Simulation summary

Calculations on the (010) surface of WInO4 (Cmmm) (3.5 Å film) with HSEsol yield a mean density of states in a window of roughly ±0.2 eV centred on E_F of 0.480 states/eV per atom.

With BEEF-vdW, we obtain for CuHf2Ge (110) (P2_1/m, #11) (9.0 Å film) a mean density of states in a window of roughly ±0.2 eV centred on E_F of 1.103 states/eV per atom.

With r2SCAN meta-GGA, we obtain for Pd3Co (11-20) (R-3m, #166) (5.4 Å film) a mean density of states in a window of roughly ±0.2 eV centred on E_F of 0.935 states/eV per atom, a spin polarization ratio near the Fermi energy of -58.01 % and a highest spin moment of any atom of 2.253 μ_B.

Calculations on the (110) surface of Hf5Rh4Cu (P4/mmm) (6.9 Å film) with DFT (PBEsol) yield a mean density of states in a window of roughly ±0.2 eV centred on E_F of 0.645 states/eV per atom.

With DFT-LDA, we obtain for rock-salt AgF (Fm-3m) a mean density of states in a window of roughly ±0.2 eV centred on E_F of 0.651 states/eV per atom and a mean Fermi speed of 1.884 10⁵ m/s.

Calculations on Ga2Zr2Hf (101) (P4/mbm, #127) (11.5 Å film) with r2SCAN meta-GGA yield a mean density of states in a window of roughly ±0.2 eV centred on E_F of 0.931 states/eV per atom.

With DFT (PBEsol), we obtain for ScZrTiAl (P4/nmm) a mean density of states in a window of roughly ±0.2 eV centred on E_F of 0.878 states/eV per atom, an isotropic shear modulus μ (Hill approximation) of 49.34 GPa, a Hill Young's modulus E_H of 125.6 GPa, an elastic stiffness c11 of 136.2 GPa, an elastic stiffness c12 of 87.66 GPa and an elastic stiffness c13 of 60.68 GPa.

Calculations on CuAg8 (100) (P-1, #2) (9.4 Å film) with HSE06 hybrid DFT yield a mean density of states in a window of roughly ±0.2 eV centred on E_F of 0.225 states/eV per atom.

Calculations on the (10-10) surface of InAl2C (P63/mmc) (5.4 Å film) with HSE06 hybrid DFT yield a mean density of states in a window of roughly ±0.2 eV centred on E_F of 0.234 states/eV per atom.

With r2SCAN+SOC, we obtain for GaTi3 (111) (Pm-3m, #221) (11.5 Å film) a mean density of states in a window of roughly ±0.2 eV centred on E_F of 1.308 states/eV per atom.

Calculations on Sn2Al2Sr3 (100) (Immm, #71) (4.5 Å film) with rev-vdW-DF2 yield a mean density of states in a window of roughly ±0.2 eV centred on E_F of 1.255 states/eV per atom.

With HSE06 hybrid DFT, we obtain for Ni2Pt3Co3 (100) (Immm, #71) (9.1 Å film) (remark: doubtful: the cells may be in different spin or electronic states, so their differences needn't come from the stated change) a mean density of states in a window of roughly ±0.2 eV centred on E_F of 0.264 states/eV per atom, a spin polarization ratio near the Fermi energy of -6.81 % and a highest spin moment of any atom of 2.450 μ_B.

Calculations on a thin film exposing the (100) face of InZnZr2 (about 11 Å thick ({110} on the underlying tetragonal axes), with Ga for the outermost In) with HSE06 hybrid DFT yield a mean density of states in a window of roughly ±0.2 eV centred on E_F of 0.719 states/eV per atom.

With HSE06 hybrid DFT, we obtain for the (11-20) surface of In2CoNiSb2 (R3m) (6.5 Å film) a mean density of states in a window of roughly ±0.2 eV centred on E_F of 0.516 states/eV per atom.

With optB86b-vdW, we obtain for Mg2YAu (Cmcm) a mean density of states in a window of roughly ±0.2 eV centred on E_F of 0.636 states/eV per atom.

Calculations on Au6PdBa2Si (11-20) (R-3m, #166) (9.9 Å film) with r2SCAN+SOC yield a mean density of states in a window of roughly ±0.2 eV centred on E_F of 0.259 states/eV per atom.